Q: What does PBE give for hexagonal PdPtP (P-62m, No. 189)?
A: The near-Fermi-level density of states (DOS, window half-width ≈ 0.2 eV) is 0.602 states/eV per atom.

Task: estimate the revTPSS result for orthorhombic LiSbS2 (Pmmm, No. 47) (under an applied pressure of 2 GPa).
Answer: near-Fermi-level density of states (DOS, window half-width ≈ 0.2 eV) 0.324 states/eV per atom and ⟨vF⟩ 5.469 10⁵ m/s

Q: What does LDA give for perovskite-type GdRh3B?
A: The near-Fermi-level density of states (DOS, window half-width ≈ 0.2 eV) is 0.676 states/eV per atom, the spin polarisation in the vicinity of the Fermi level is -0.52 % and the maximum spin magnetic moment on a single atom is 7.083 μB.

Q: What does SCAN give for LaMnSi2 (Cmcm) (-1% biaxial strain in the (100) plane)?
A: The near-Fermi-level density of states (DOS, window half-width ≈ 0.2 eV) is 0.285 states/eV per atom, the spin polarisation in the vicinity of the Fermi level is -12.78 % and the maximum spin magnetic moment on a single atom is 2.206 μB.
In the lab, unstrained LaMnSi2 (TbFeSi2 type, Cmcm) shows an ordered moment of 2.07 μB (for Mn, neutron diffraction).

Q: What does PBEsol give for CoTiCu2 (Pmmm)?
A: The near-Fermi-level density of states (DOS, window half-width ≈ 0.2 eV) is 0.610 states/eV per atom, the ⟨vF⟩ is 3.250 10⁵ m/s, the spin polarisation in the vicinity of the Fermi level is -19.51 %, the maximum spin magnetic moment on a single atom is 0.453 μB, the Hill shear modulus is 55.69 GPa and the Hill-averaged Young's modulus is 151.5 GPa.

Q: What does r²SCAN give for a sheet of HfTe2?
A: The near-Fermi-level density of states (DOS, window half-width ≈ 0.2 eV) is 0.149 states/eV per atom.

Q: What does r²SCAN give for cubic NbS (F-43m, No. 216)?
A: The near-Fermi-level density of states (DOS, window half-width ≈ 0.2 eV) is 1.192 states/eV per atom, the ⟨vF⟩ is 4.065 10⁵ m/s and the structural energy difference relative to the P-6m2 form is 632.4 meV atom⁻¹.

Q: What does PBEsol give for tetragonal MgPd5P (P4/mmm, No. 123) (remark: doubtful)?
A: The near-Fermi-level density of states (DOS, window half-width ≈ 0.2 eV) is 0.315 states/eV per atom.

Task: estimate the PBEsol result for B2 LuAu (Pm-3m).
Answer: near-Fermi-level density of states (DOS, window half-width ≈ 0.2 eV) 0.482 states/eV per atom and ⟨vF⟩ 7.204 10⁵ m/s

Q: What does PBE give for tetragonal TiIrO4 (I-4m2, No. 119) (uniaxial [110] strain of +1%)?
A: The near-Fermi-level density of states (DOS, window half-width ≈ 0.2 eV) is 0.610 states/eV per atom, the strain energy is 0.571 meV atom⁻¹ and the longitudinal stress in uniaxial tension (+) or compression (−) is 1.450 GPa.

Q: What does PBE+rVV10L give for zinc blende MoN?
A: The near-Fermi-level density of states (DOS, window half-width ≈ 0.2 eV) is 1.039 states/eV per atom, the ⟨vF⟩ is 3.886 10⁵ m/s and the structural energy difference relative to the P63mc form is 381.0 meV atom⁻¹.

Q: What does PBE give for ZrTaSi2 (R-3m) (on the lattice of TiTaSi2)?
A: The near-Fermi-level density of states (DOS, window half-width ≈ 0.2 eV) is 0.553 states/eV per atom, the ⟨vF⟩ is 4.336 10⁵ m/s, the Drude ħω_p (rms average over x, y and z) is 4.559 eV, the in-plane Drude plasma frequency is 4.672 eV, the unscreened plasma frequency along c is 4.323 eV and the product of resistivity and electron mean free path, averaged over directions is 11.88 10⁻¹⁶ Ω m².

Task: estimate the vdW-DF-cx result for hexagonal ordered W0.5Mo0.5NCl (P-6m2, No. 187).
Answer: near-Fermi-level density of states (DOS, window half-width ≈ 0.2 eV) 0.693 states/eV per atom

Q: What does PBE give for CdI2-type VTe2 (in the PtTe2 lattice)?
A: The near-Fermi-level density of states (DOS, window half-width ≈ 0.2 eV) is 1.328 states/eV per atom, the spin polarisation in the vicinity of the Fermi level is 67.26 % and the maximum spin magnetic moment on a single atom is 1.595 μB.

Q: What does RPBE+D3 give for C15b Laves phase MgCu4Sn (under an applied pressure of 16 GPa) (remark: doubtful)?
A: The near-Fermi-level density of states (DOS, window half-width ≈ 0.2 eV) is 0.136 states/eV per atom.

Task: estimate the r²SCAN result for monoclinic MoReS4 (Pm, No. 6) (+1% strain along [100], no Poisson relaxation).
Answer: near-Fermi-level density of states (DOS, window half-width ≈ 0.2 eV) 0.508 states/eV per atom

Q: What does LDA give for trigonal AlBP2 (P-3m1, No. 164) (under an applied pressure of 0.5 GPa)?
A: The near-Fermi-level density of states (DOS, window half-width ≈ 0.2 eV) is 0.297 states/eV per atom.

Task: estimate the revPBE result for orthorhombic Ge2ZrNbO6 (Pmm2, No. 25).
Answer: near-Fermi-level density of states (DOS, window half-width ≈ 0.2 eV) 0.223 states/eV per atom

Task: estimate the PBE result for hcp Al (initial structure: hcp).
Answer: near-Fermi-level density of states (DOS, window half-width ≈ 0.2 eV) 0.430 states/eV per atom, ⟨vF⟩ 14.72 10⁵ m/s, Hill shear modulus 19.93 GPa, Hill-averaged Young's modulus 54.93 GPa and E − E_fcc 32.07 meV atom⁻¹
When Al (Fm-3m) is measured, the shear modulus is 26 GPa (typical value). When Al (face-centered cubic, Fm-3m) is measured, the Young's modulus is 71 GPa.

Q: What does PBE give for tetragonal Rb2WF4Cl2 (P4/mmm, No. 123) (in the K2WF4Cl2 lattice)?
A: The near-Fermi-level density of states (DOS, window half-width ≈ 0.2 eV) is 0.904 states/eV per atom.

Q: What does r2SCAN+rVV10 give for tetragonal ZrTiNbN3 (I4mm, No. 107) (ε_biax = +1% in the (001) plane)?
A: The near-Fermi-level density of states (DOS, window half-width ≈ 0.2 eV) is 0.431 states/eV per atom.

Q: What does r²SCAN give for Fe3PtPd (P4mm)?
A: The near-Fermi-level density of states (DOS, window half-width ≈ 0.2 eV) is 0.547 states/eV per atom, the spin polarisation in the vicinity of the Fermi level is -57.96 % and the maximum spin magnetic moment on a single atom is 3.331 μB.

Task: estimate the PBEsol result for hexagonal WN (P6_3/mmc, No. 194).
Answer: near-Fermi-level density of states (DOS, window half-width ≈ 0.2 eV) 0.304 states/eV per atom

Task: estimate the vdW-DF-C09 result for MnCoAlSi (F-43m) (remark: doubtful).
Answer: near-Fermi-level density of states (DOS, window half-width ≈ 0.2 eV) 0.749 states/eV per atom